neutral Mo atom interacting with a neutral Au atom in vacuum, lowest state found, E(AB) − E(A) − E(B) by scalar-relativistic r2SCAN (remark: not checked against measurements) => energy relative to the separated atoms at R = 0.35 Å 11053.3 eV, energy relative to the separated atoms at R = 0.4 Å 7595.9 eV, energy relative to the separated atoms at R = 0.45 Å 5292.7 eV, energy relative to the separated atoms at R = 0.5 Å 3762.2 eV, energy relative to the separated atoms at R = 0.6 Å 2051.7 eV, energy relative to the separated atoms at R = 0.7 Å 1191.4 eV
the reaction MoF* → Mo* + F* on Mo(110) precovered with 8.9 C per nm², 1.12 nm² cell by rev-vdW-DF2 (remark: this method missed its lab check on clean surfaces' barriers; the surface itself rearranges; the layer rearranges into a lower form than its reference; the layer has a lower arrangement that the search missed; the barrier may be too high, as the path starts above the reactants' lowest state; the layer rearranges into a higher form than its reference, and a lower one may exist; may include a further rebuilding of the surface; the barrier may be too low, as DFT didn't follow the whole path) => transition-state energy relative to the separately adsorbed products 1.23 eV
HfO2/SiO2/Si0.5Ge0.5(001) (channel strained to Si), model's 10 Si atoms bonded to two Ge and two Si in the Si0.5Ge0.5 in a stack by PBEsol on HSE06 geometries (remark: atoms' shifts narrowly missed their lab check; one small model of the interface; the alloy is an ordered stand-in; the frozen core made Si's shifts 12% too large in test molecules) => mean Si 2p chemical shift (initial state) from the average binding energy in the bulk-like Si0.5Ge0.5 region -0.03 eV, minimum initial-state Si 2p core-level shift relative to the mean line inside the Si0.5Ge0.5 -0.34 eV, maximum initial-state chemical shift of the Si 2p binding energy from its average inside the Si0.5Ge0.5 0.13 eV
Ru(CH3C(CH)C(CH2)CH3) on the Ru(10-15) surface by rev-vdW-DF2 (remark: this method missed its lab check) => formation energy (reference species: Ru(s), CH4(g), H2(g)) 3.77 eV
rhombohedral BaTiO3 (space group R3m), Ge_{Ba} by HSE => d_min(Ge–O), q = +2 1.81 Å, distance of the Ge atom from the lattice site, charge +2 1.14 Å, d_min(Ge–O), q = 0 2.00 Å, distance of the Ge atom from the lattice site, charge 0 0.79 Å
SiO2(101) (α-cristobalite, OCH3 coverage 4.9 nm⁻²), reaction BuSH → SBu* + H* (by S-H scission, opening one of the surface's Si-O bonds; BuSH = butanethiol), 1.63 nm² supercell by optB88-vdW//r2SCAN+rVV10 (remark: not checked against measurements) => ΔE_r for forming the adsorbed products from the non-interacting reactants, with the surface annealed 0.96 eV
O vacancy decorated with 2 H near the interface of amorphous SiO2 on amorphous InGaZnO4 (model no. 2), 3.2 Å into the a-InGaZnO4 from interface 1 by TASK (remark: one site in one model; a metastable level in HSE06; the passivant doesn't stay bonded at the defect; includes a wider rearrangement of the stack; an unsure charge correction; the same calculation in HSE06 missed its lab check) => (+3/+2) charge transition level above the VBM of amorphous InGaZnO4 1.02 eV
a-Ga-Zn-O (cation ratio Ga:Zn = 1:2), O atom (bonded to 2 Ga and 1 Zn; 3.49 Å from the defect) at an O vacancy (charge +2; the missing O was bonded to 1 Ga and 2 Zn; nearest metals Zn at 2.1 Å, Ga at 2.5 Å, Zn at 2.5 Å, Ga at 2.6 Å and Ga at 3.7 Å) by HSE06 on r2SCAN geometries (remark: such values missed their lab check; a learned potential made the glass) => ¹⁷O QCC (C_Q) 4.82 MHz
oxygen interstitial (O_i) in amorphous In-Zn oxide with In:Zn = 5:1, site relaxing to a peroxide at q = 0, first O: d(O–In) = 2.26, 2.33 Å, second O: d(O–Zn) = 2.06 Å, d(O–In) = 2.29, 2.36 Å by DD-PBE0 (remark: a learned potential made the glass; not checked against measurements, and a related check on crystals missed; one site in one model) => (0/-2) CTL below the CBM 0.67 eV, (0/-2) CTL above the VBM 1.72 eV
B2H6 at the β-Si3N4(0001) surface with F and NH densities of 6.0 and 6.0 per nm², molecularly adsorbed at 0.67 per nm² by r2SCAN+rVV10 => energy cost of deforming the surface to its adsorbed geometry 0.01 eV, ΔE_def of the adsorbate 0.00 eV, interaction energy between the distorted adsorbate and distorted surface -0.30 eV, nonlocal correlation contribution to the adsorption energy (dispersion) -0.17 eV
polar orthorhombic (Pca21) Hf0.5Zr0.5O2 with S on 3.12% of the anion sites, stress-free, one quasi-random Hf16Zr16O62S2 cell, lowest unconstrained path found for polarization reversal in 32 formula units by r2SCAN+rVV10 => average volume per cation in the transition-state structure 34.05 Å^3, computed bandgap energy (at the transition state) 3.21 eV
the gas-phase reaction Rh(EtCp)(cod) → Rh(cod) + EtCp, cod: 1,5-cyclooctadiene by ωB97M(2)//PBE0-D3(BJ) (remark: not checked against measurements; far from the other functionals) => reaction enthalpy at 298 K 435.2 kJ/mol
6-atom ruthenium nucleus on clean θ-TaN(0001) (Ta-terminated), most stable cluster geometry obtained, surface reaction not included by GGA-PBEsol (remark: the same calculation in r2SCAN+rVV10 missed its lab check; a larger cell may hold a lower, longer shape) => single-atom removal energy, referenced to an isolated adatom on the surface 0.08 eV, E_4 + E_2 − E_N (adsorbed clusters, N the total number of atoms) 0.30 eV
wurtzite Al0.75Sc0.25N with Si on 6.25% of the cation sites and compensating vacancies on 2.08% of the cation sites, (0001) film at -2% biaxial strain, one quasi-random Al32Sc12Si3N48 cell by r2SCAN+rVV10 (remark: this method missed its lab check) => ε_∞ perpendicular to c 4.78, out-of-plane optical dielectric constant (parallel to c) 5.01
gas-phase reaction AlH2(OtBu) → AlH + tBuOH by transition-state theory on ωB97M-V//PBE0-D3(BJ) (remark: not checked against measurements) => decadic logarithm of k∞ in s⁻¹ at a temperature of 200 °C -19.1, decadic logarithm of k∞ in s⁻¹ at a temperature of 300 °C -13.4, decadic logarithm of k∞ in s⁻¹ at a temperature of 400 °C -9.4
CoSi2 (space group Fm-3m), isolated 1.23 nm thick (111) slab, atomic layers: 12, termination: Si on Co (both surfaces), as-cut outer layer spacing: 0.77 Å, adsorbate: F (ordered, top surface), coverage: 8.2 atoms/nm² by PBEsol on rescaled r2SCAN geometries => Fermi-level DOS normalized per conductor atom 0.393 states/(eV atom)